Calculated properties

Task: estimate the r2SCAN result for the (O_N–Ca_Al) defect complex in wurtzite AlN (space group P6₃mc) (charge 0, atom: Al with 3 N at 1.85 to 1.89 Å and 1 O at 1.88 Å, 1.9 Å from the defect).
Answer: Bader charge of Al (ground state) 2.41 e and change in the Bader charge of Al (from the perfect crystal) 0.01 e

Q: What does r2SCAN on r2SCAN+rVV10 geometries give for a surface Al atom (bonded to 3 O, and to Cl of the adsorbate; 0.1 Å below the adsorbate-free surface's top heavy atom) beside reacted SiMe3Cl (split into C3H9Si (on O) and Cl (on Al)) on clean amorphous Al₂O₃ surface (coverage 0.90 per nm²) (remark: one small patch, and a learned potential made the glass; other products may be lower)?
A: The Bader charge of Al (ground state) is 2.46 e and the Bader charge of Al (with the core hole, counting its charge) is 2.86 e.

Q: What does r2SCAN on r2SCAN+rVV10 geometries give for a surface Al atom (bonded to 9 Al, and to Pt of the adsorbate; level with the adsorbate-free surface's top heavy atom) beside reacted Pt(MeCp)Me3 (split into C3H9Pt (on Al) and C6H7 (on Al)) on bare Al(111) (coverage 0.91 per nm²) (remark: other products may be lower)?
A: The Bader charge of Al (ground state) is 0.65 e and the Bader charge of Al (with the core hole, counting its charge) is -1.01 e.